First-principles data

DFT (r2SCAN) run on SiC (F4̄3m, No. 216), selenium on a silicon site at an antiphase domain boundary lying on (110), with an in-plane translation away from the ideal structure, q = 0 (remark: the charge may not stay on the guest) finished: μ(Se) far from the fault = 0.15 μB
rev-vdW-DF2//r2SCAN+rVV10 run on AlN(0001), with NH2 on three in four of the top Al atoms and NH3 on the rest, etch step *Al + *NH2 + HCl(g) + H2O(g) → *Al-Cl + H2O(g) + NH3(g) (HCl turning NH2 into NH3, with H2O as the proton's relay), 1.00 nm² cell (remark: not checked against measurements; the polar slab has an unscreened field) finished: forward activation barrier from an intermediate state = 1.24 eV, transition state energy with respect to the separated reactants = -0.36 eV, reverse barrier from the adsorbed products = 1.31 eV
PBEsol Born charges run on β-Si3N4(0001) with 6.0 NH2 and 6.0 NH per nm², cell's unreacted N-H bonds (11, held in place) around the step N-H* + MoF6 → N-MoF5* + HF, 1.5 nm² cell (remark: not checked against measurements; rough, from few k-points) finished: summed IR stretch intensity (before the step, E ⊥ surface) = 155 km/mol
ωB97M-V//r2SCAN+rVV10 run on OH-terminated amorphous SiO₂ (4.1 OH nm⁻²), reaction [C2H3O2]* + Ru(EtCp)2 → EtCp* + [C2H3O2]Ru(EtCp) (Ru(EtCp)2 = bis(ethylcyclopentadienyl)ruthenium) at a full inhibitor layer of acetic acid (bound by AcOH + OH* → C2H3O2* + H2O; 3.4 per nm²), less one molecule per cell,, 1.45 nm² supercell (remark: not checked against measurements; one patch of a glass that a learned potential made; the slab has a lower form) finished: ΔE_r for forming the adsorbed products from the non-interacting reactants = 1.62 eV, net reaction energy with reactants and products at infinite separation = 2.90 eV
DFT (r2SCAN) run on Si2N• center near the Si₃N₄/Si(001) interface, 0.4 Å into the a-Si₃N₄ from interface 1 (remark: one site in one model; shallow levels aren't counted; the defect moves or rebonds away from this site) finished: preferred charge state for a Fermi level at the Si valence-band edge = 0.00 e, most stable charge state for a Fermi level at the Si conduction-band edge = -1 e
r2SCAN on r2SCAN+rVV10 geometries run on substitutional Si on the Al site at the 180° domain wall lying in the (213̄0) plane of wurtzite AlN, IDB* inversion boundary, one kink per 2½ unit cells, kink-migration step, biaxial strain of +2% ⊥ P, defect charge q = +1, one defect per 82 Å² of boundary (remark: not checked against measurements) finished: clean-wall barrier for an equal wall area = 0.843 eV
PBE0-D3(BJ)/SMD//B3LYP-D4 with 12 explicit outer waters run on half-reaction [RuF₂(H₂O)₄]⁺(aq) + e⁻ → [RuF₂(H₂O)₄](aq) (remark: the method's mean absolute error on like measurements is 0.19 V) finished: E⁰ vs. standard hydrogen electrode = -0.25 V
r2SCAN ΔSCF on r2SCAN+rVV10 geometries run on amorphous HfO₂ with a surface OH density of 6.7 nm⁻², C atom (bonded to 3 H and N; one of 8 alike) of intact adsorbed Hf(NMe2)4, θ = 0.84 nm⁻² (remark: its lab check passed, but had no case like this; one small patch, and a learned potential made the glass; at best metastable, as a reacted form is lower; a bond of the surface opens) finished: carbon 1s ionisation energy referred to the adsorbate-free surface's vacuum level after calibration against a single measured line = 290.29 eV
DFT (PBEsol) run on a single Cu adatom on Mo(110) with Co in a quarter of its top layer (remark: the added element's arrangement is assumed) finished: adatom–Mo bond length (shortest) at the lowest-barrier diffusion transition state = 2.45 angstrom, vertical distance above the clean surface's outermost atom at the saddle of the minimum-barrier hop = 2.00 angstrom, Bader charge at the transition state for the most favourable hop = -0.22 e, absolute value of the Hirshfeld-projected spin moment on the adatom, easiest-hop TS = 0.00 μB
r2SCAN+rVV10 run on perovskite cell of 8 SrTiO₃ units with 1 of its titanium atoms replaced by silicon, space group R3̄, zero stress, pseudocubic axes with a ≤ b ≤ c (remark: not checked against measurements) finished: unit-cell dimension a = 3.867 angstrom, lattice constant b = 3.867 angstrom, lattice parameter c = 3.867 angstrom, volume per formula unit = 57.81 Å³, mean octahedron–anion–octahedron bond angle = 175.6 °
DFT-LDA run on polar Pca2₁ phase of HfO₂ with 6.25 cat.% Y and 6.25 cat.% Nb, no applied stress, one SQS realization with cell contents Hf₂₈Y₂Nb₂O₆₄ finished: mean static dielectric constant at fixed strain = 22.2, low-frequency dielectric constant along [100], the long axis, at constant strain = 19.9, ε_22(0), electronic plus ionic, at fixed strain = 24.6, clamped static relative permittivity along the polar axis c = 21.9
scalar-relativistic r2SCAN run on isolated neutral Sr–Ag atom pair, pair energy minus the sum of the isolated-atom energies, lowest state found (remark: not checked against measurements) finished: interaction energy at a separation of 1.3 Å = 53.88 eV, interaction energy at a separation of 1.4 Å = 35.50 eV, interaction energy at a separation of 1.5 Å = 23.47 eV, interaction energy at a separation of 1.6 Å = 15.50 eV, interaction energy at a separation of 1.8 Å = 6.511 eV, interaction energy at a separation of 2 Å = 2.344 eV
optB88-vdW//rev-vdW-DF2 run on reaction Ti(Cp)* → Ti* + (Cp)* on Si-terminated C54-TiSi2(111) (remark: this method puts whole depositions too far uphill; the surface itself rearranges) finished: energy change of the surface reaction, each species adsorbed on its own = 1.85 eV
HISS run on near-interface O vacancy with added NH, for a-SiO₂ on a-InGaZnO₄, 3.3 Å into the a-InGaZnO₄ from interface 1 (remark: one site in one model; includes a wider rearrangement of the stack; a lower structure may be missing; the passivant doesn't stay bonded at the defect; an unsure charge correction; not checked against measurements) finished: binding energy of NH at the defect relative to a free NH radical (positive if bound), same charge +2 before and after = 1.79 eV, NH binding energy referenced to the free radical (E_F at the valence band edge E_V of amorphous InGaZnO₄, positive if favorable) = 5.62 eV, binding energy of NH relative to the free radical (Fermi energy at the centre of the band gap of amorphous InGaZnO₄, positive if favourable) = 2.06 eV
HSE06 (relaxed in HSE06) run on substitutional F at the O site in a-InGaZnO with In:Ga:Zn = 10:1:1, site: O, original bonds: O–In 2.07 Å, O–In 2.10 Å, O–In 2.16 Å (remark: a learned potential made the glass; not checked against measurements; one site in one model; the ion has left its site, so it's more like an interstitial near a neutral vacancy) finished: transition level ε(-1/+1) measured down from the CBM = -1.13 eV
optB88-vdW//rev-vdW-DF2 run on the reaction CHNH* → CNH* + H* on Ru/Si-terminated CsCl-type RuSi(110) (remark: not checked against measurements) finished: energy change of the surface reaction, each species adsorbed on its own = 0.17 eV
HSE06 on r2SCAN geometries run on amorphous In-Zn oxide (In:Zn = 1:5), O atom (of a hydroxyl; neighbours Zn at 2.02 Å (which has 4 O), Zn at 2.04 Å (4 O), Zn at 2.20 Å (5 O); H at 0.972 Å; 0.97 Å from the defect) at interstitial H (charge +1; as a hydroxyl; nearest metals Zn at 2.4 Å, Zn at 2.4 Å, Zn at 2.6 Å, Zn at 2.7 Å and Zn at 2.7 Å) (remark: such values missed their lab check; a learned potential made the glass) finished: ¹⁷O quadrupole coupling C_Q (eQV_zz/h) = -6.41 MHz, EFG tensor asymmetry = 0.51
DFT (r2SCAN) run on amorphous oxide of In and Ga in the atomic ratio 1:2, Ga atom (neighbours O at 1.79, 1.80, 1.93 and 1.96 Å; nearest metal Ga at 3.05 Å; 2.15 Å from the defect) at an O vacancy (charge +2; the missing O was bonded to 1 In and 2 Ga; nearest metals In at 1.9 Å, Ga at 2.0 Å, Ga at 2.1 Å, In at 3.3 Å and In at 3.4 Å) (remark: not checked against measurements; a learned potential made the glass; includes a lasting rearrangement of the glass; without the cell's charged background, about 0.2 eV higher per unit of positive charge; with the core hole its sign may differ) finished: Ga 1s XPS binding energy shift (initial-state approximation) referenced to the mean of all Ga sites in the defect-free film = 0.33 eV, initial-state chemical shift of the Ga 1s XPS binding energy from the same atom's defect-free value = 0.71 eV
RPBE ΔSCF on r2SCAN+rVV10 geometries run on CoSi₂(111) (bare, Si-Co-Si termination), surface Si atom (bonded to 3 Co and Si, and to O of the adsorbate; 0.1 Å above the adsorbate-free surface's top heavy atom) beside intact adsorbed Co(CO)3(NO), θ = 0.91 nm⁻² (remark: its lab check passed, but had no case like this; at best metastable, as a reacted form is lower) finished: Si 2p3/2 core-level binding energy relative to E_F (calibrated against one experimental peak) = 99.53 eV, Si 2p3/2 core-level shift with respect to the substrate line = 0.04 eV
r2SCAN+rVV10 run on fluorine-modified amorphous Al₂O₃ (bare starting surface, 2.7 substitutions/nm², each replacing one O with 2 F), 1.11 nm² surface cell (remark: a rebuilt layer, which a real surface needn't reach; one patch of a glass that a learned potential made; the slab may be too thin) finished: shift of the vacuum level from the unmodified surface, relative to the potential deep in the slab = 1.25 eV
LAK on r2SCAN geometries run on amorphous InGaZnO₄ with a low mass density of 5.24 g cm⁻³, In atom (with a share of the trapped electrons; neighbours O at 2.06, 2.09 and 2.25 Å; nearest metal In at 2.76 Å; 2.13 Å from the defect) at an O vacancy holding one H (charge -1; as H on metal; the missing O was bonded to 2 In and 2 Zn; nearest metals In at 1.5 Å, In at 2.1 Å, Zn at 2.5 Å, Zn at 2.6 Å and Ga at 3.9 Å) (remark: such values missed their lab check, which had only other elements; a learned potential made the glass; metals trap two of the electrons, and in HSE06 such forms are almost never as stable as charge +1; the sign means little, as η is near 1) finished: ¹¹⁵In quadrupolar coupling constant C_Q = -289 MHz, EFG tensor asymmetry = 0.96
optB88-vdW//rev-vdW-DF2 run on reaction Al(hfac)(CH3)2* → Al(hfac)(CH3)* + CH3* on Rh(111), hfac: hexafluoroacetylacetonate (remark: this method puts whole depositions too far uphill; a bond is so stretched that an adsorbate may be little more than its pieces) finished: energy change of the surface reaction, each species adsorbed on its own = -0.35 eV
RPBE//rev-vdW-DF2 run on SiH₃(ads) → SiH₂(ads) + H(ads) on the Cu(111) surface finished: barrier height from the adsorbed reactant to the transition state = 0.50 eV
r2SCAN ΔSCF run on bixbyite In₂O₃ (Ia3̄, No. 206), N-vacancy pair (NO–VIn), charge +2, on the In site with 6 O at 2.13 to 2.23 Å, atom: O with 1 N at 1.26 Å and 1 In at 2.39 Å, 1.3 Å from the defect (remark: such values missed their lab check) finished: initial-state O 1s binding-energy shift with respect to the pristine crystal = 3.57 eV